Calculated properties

LDA gives Zr2HfN3 (Immm, no. 71) (remark: doubtful: it includes the strain energy of another functional's geometry) a ΔH_mix relative to HfN (Fm-3m) and ZrN (Fm-3m) of -3.771 meV per atom.